Calculated properties

formula; space group; functional; remark; bulk modulus [GPa]
Ti2TaGe; P4/mmm; GGA-PBEsol; -; 153
Pt5NiCu4; P4/mmm; EAM (force field); -; 198
Al7 Ga1 N4 P4; P1; PET-MAD-S 1.6 (machine-learned potential); -; 129
ThSe2Cl2; C2/m; PET-MAD-S 1.6+D3(BJ) (machine-learned potential); -; 18
LiCd2GaSe2S2; Fmm2; r²SCAN; -; 48
hafnium gallium nitride (Hf3GaN2); P6_3/mmc; MACE-MPA-0 (machine-learned potential); -; 173
TiCo3Al2; P4/mmm; GGA-PBEsol; -; 188
TiV5Pt2 intermetallic; P-4m2; GGA-PBEsol; -; 228
VCdI4; C2/m; MACE-MPA-0+D3(BJ) (machine-learned potential); -; 18
Cu4 Ge1 S8 Ti1 Zn2; Pm; PET-OMAD-S (machine-learned potential); -; 84
Au3Ag4In2 intermetallic; C2/m; PET-OMat-S (machine-learned potential); -; 89
As1 O8 Sc1 V1 Y1; I-4m2; GGA-PBEsol; -; 143
TiWGe2Si2; F222; r²SCAN; -; 154
La2ScAg; P4mm; GGA-PBEsol; -; 37
Br2 Cl1 I1 Pd1 Rb2; Amm2; PET-MAD-S 1.6+D3(BJ) (machine-learned potential); -; 13
cadmium mercury zinc telluride (CdHgZn3Te5); Cm; PET-OMAD-S (machine-learned potential); -; 45
iron cobalt nickel boride (FeCoNi6B4); Amm2; PET-OMat-S (machine-learned potential); -; 248
Bi1 C2 Sn1 Y4; P-6m2; GGA-PBEsol; -; 84
Ti3MoRu2 intermetallic; P4/mmm; PET-OMat-S (machine-learned potential); -; 195
W2Ni3IrCo2; Pm; MACE-MPA-0 (machine-learned potential); -; 275
Sc2RuZn4 intermetallic; P4/nmm; PET-OMat-S (machine-learned potential); -; 98
lithium iron titanium oxide (LiFeTi2O6); R3; MACE-MPA-0 (machine-learned potential); not the ground state; 135
Y3GeC; Pm-3m; PET-MAD-S 1.6 (machine-learned potential); -; 85
MnFe2Ni intermetallic; P3m1; MEAM (force field); -; 167